Computed values

Al(dmap)(CH3) adsorbed on Al-terminated Ni2Al3(10-11), dmap: 1-dimethylamino-2-propoxide
functional: r2SCAN+rVV10//rev-vdW-DF2
remark: the same calculation in rev-vdW-DF2 missed its lab check
formation energy with Al(s), CH4(g), H2O(g), NH3(g) and H2(g) as reference species: 2.54 eV

SiHCl2 adsorbed on Si-terminated MnP-type RhSi(011) (axes b < a < c) precovered with 4.4 PF3 per nm², simulation cell of 1.58 nm² in the surface plane
functional: optB88-vdW//rev-vdW-DF2
remark: the same calculation in rev-vdW-DF2 missed its lab check on clean surfaces
energy of formation from HCl(g), SiH4(g) and H2(g): -1.79 eV

V_P close to the coherent In0.5Ga0.5P/GaAs(001) heterointerface, In0.5Ga0.5P strained to GaAs, 0.7 Å into the In0.5Ga0.5P from interface 1, at a site bonded to 3 Ga + 1 In, Fermi level at the VBM of GaAs, against black P
functional: HSE06 hybrid DFT
remark: one site in one model; not checked against measurements
E_f (q = +3): 3.09 eV
E_f (q = +2): 2.98 eV
E_f (q = +1): 2.50 eV
E_f (q = 0): 3.15 eV

SiH2Cl adsorbed on a Ni/Si-terminated NiSi(111) slab already carrying 1.9 Me-amd per nm², 1.54 nm² cell, Me-amd: N,N'-dimethylacetamidinate
functional: optB88-vdW//rev-vdW-DF2
remark: the same calculation in rev-vdW-DF2 missed its lab check on clean surfaces; the layer rearranges into a higher form than its reference, and a lower one may exist; the search may have missed a lower arrangement of the layer
energy of formation from SiH4(g), HCl(g) and H2(g): -1.85 eV

molecule of O2 occupying an interstice in an amorphous oxide of In and Zn in the atomic ratio 2:1, at a site beside a void where it rests at charge 0 as a triplet O2 molecule, with O bonded to Zn at 2.45 Å, and O bonded to In at 2.59 Å, Fermi level at the conduction band minimum, against O2 gas
functional: r2SCAN meta-GGA
remark: a learned potential made the glass; not checked against measurements, and a related check on crystals missed; without dispersion; one site in one model; includes a lasting rearrangement of the glass
E_f (q = -1): 0.95 eV

interstitial hydrogen close to the interface between Si3N4 and GaN(1-100), 3.4 Å into the amorphous Si3N4 from interface 2, bonded to 1 N at charge +1, bonded to 1 Si at charge -1, Fermi level at the VBM of GaN, against H2 molecules
functional: HISS
remark: one site in one model; not checked against measurements
E_f (q = -1): 4.37 eV

Cu(CF3C(O)CC(CF3)O) adsorbed on Al/Cu-terminated η2-CuAl(001) (axes b < c < a)
functional: RPBE//rev-vdW-DF2
remark: the same calculation in rev-vdW-DF2 missed its lab check
formation energy with Cu(s), H2O(g), CH4(g), HF(g) and H2(g) as reference species: 11.09 eV

interstitial Cl in amorphous InGaZnO4 (cooled at 3 K/ps), at a site where it rests at charge -1 as a chloride ion, with Cl bonded to Ga at 2.41 Å, Zn at 2.42 Å, Fermi level at the conduction band minimum, against ½Cl2
functional: HSE06 hybrid DFT
remark: a learned potential made the glass; not checked against measurements; one site in one model; includes a lasting rearrangement of the glass
E_f (q = -1): -0.92 eV

CH3N(CH3)CH2CHN(CH3)CH3* on Co/Si-terminated CoSi2(110)
functional: optB88-vdW//rev-vdW-DF2
remark: the same calculation in rev-vdW-DF2 missed its lab check
energy of formation from CH4(g), NH3(g) and H2(g): 4.07 eV

near-interface V_Si in the HfO2/SiO2/Si(001) gate stack, d = 7.2 Å into Si, interface 1, upper Si (001)/SiO2, 4 Si neighbours bonded to the site, EF = VBM(Si), referenced to Si
functional: HISS
remark: one site in one model; the defect moves or rebonds away from this site; not checked against measurements
E_f (q = -1): 5.46 eV

Ga vacancy near the HfO2/GaN(0001) interface, interface 1 between Ga-polar GaN (0001) and HfO2, 3.5 Å into the GaN, site with 4 N bonds, εF at VBM of GaN, α-Ga reference
functional: HSE06 hybrid DFT
remark: one site in one model; includes a wider rearrangement of the stack; a hybrid's energy for a metal is a doubtful reference; not checked against measurements
E_f (q = +1): 5.64 eV

interstitial hydrogen close to the interface between Al2O3 and Al0.25Ga0.75N(0001), at 4.6 Å from interface 2 into amorphous Al2O3 (Al0.25Ga0.75N (000-1), N face, against Al2O3), q = +1: bonded to 1 O, q = -1: bonded to 1 Al, EF at the VBM of Al0.25Ga0.75N, relative to the isolated H2 molecule
functional: r2SCAN meta-GGA
remark: one site in one model; its depth differs with its charge; not checked against measurements
E_f (q = +1): -1.77 eV

interstitial H near the interface of orthorhombic Hf0.5Zr0.5O2(100) on amorphous Al2O3, 0.2 Å into the orthorhombic Hf0.5Zr0.5O2 from interface 2, bonded to 1 O at charge +1, bonded to 1 Al at charge -1, Fermi level at the VBM of orthorhombic Hf0.5Zr0.5O2, against H2 molecules
functional: r2SCAN meta-GGA
remark: one site in one model; not checked against measurements
E_f (q = +1): -2.11 eV

cyclo[CCCCHCH] adsorbed on Al-terminated D023-ZrAl3(110)
functional: optB88-vdW//rev-vdW-DF2
remark: the same calculation in rev-vdW-DF2 missed its lab check
E_form using CH4 gas and H2 gas as references: 6.43 eV

vacant O site near the interface between SiO2 and relaxed Si0.25Ge0.75(001), in a-SiO2, 1.5 Å from interface 1, site bonded to 2 Si, EF at the Si0.25Ge0.75 VBM, referenced to molecular O2
functional: HSE06 hybrid DFT
remark: one site in one model; not checked against measurements
E_f (q = +1): 6.49 eV
E_f (q = 0): 4.56 eV

interstitial H atom close to the interface between Al2O3 and 4H-SiC(0001), 0.4 Å into the amorphous Al2O3 from interface 2, the C face, (000-1), of 4H-SiC against Al2O3, bonded to 1 C at charge +1, bonded to 1 C at charge -1, Fermi level at the VBM of 4H-SiC, against H2 molecules
functional: HISS
remark: one site in one model; not checked against measurements
E_f (q = +1): -1.78 eV